Calculated properties

WV3Se8 [Cm] by r2SCAN+rVV10 -> mean density of states in a window of roughly ±0.4 eV centred on EF 0.270 states/eV per atom, spin polarization around the Fermi energy -0.47 %, maximum local spin moment 1.121 μB
WC-type HfS [P-6m2] by r2SCAN+SOC -> mean density of states in a window of roughly ±0.4 eV centred on EF 0.093 states/eV per atom
rutile TiO2 [P42/mnm], (001) surface, 4.4 Å film by SevenNet-l3i5 (machine-learned potential) -> surface energy σ 1.82 J/m^2 [measured: TiO2 (rutile, P42/mnm): mean surface energy 2.2 J/m² (calorimetry)]
Ag5Cu4 [I4/mmm] by GGA-PBEsol -> mean density of states in a window of roughly ±0.4 eV centred on EF 0.300 states/eV per atom
LaPdGeP(100) surface [P4/nmm], thickness t = 8.3 Å by vdW-DF-cx (remark: doubtful: it includes the strain energy of another functional's geometry) -> surface energy σ 1.37 J/m^2
Pd2Cu9Au3 [I4/mmm] by optPBE-vdW -> mean density of states in a window of roughly ±0.4 eV centred on EF 0.297 states/eV per atom
Sb4SeTe5 [Imm2], neutral selenium-on-tellurium antisite (SeTe) (site 4 of 5), 30-site supercell, all Δμ = 0 relative to the elemental phases by r²SCAN (remark: doubtful: the cells may differ in a second way, such as a distortion that only some of them made, so their differences needn't come from the stated change) -> E_form -0.29 eV
SrAu2Sn2(100) surface [P4/nmm], thickness t = 7.0 Å by rMS-RPBEl (remark: doubtful) -> mean density of states in a window of roughly ±0.2 eV centred on EF 0.503 states/eV per atom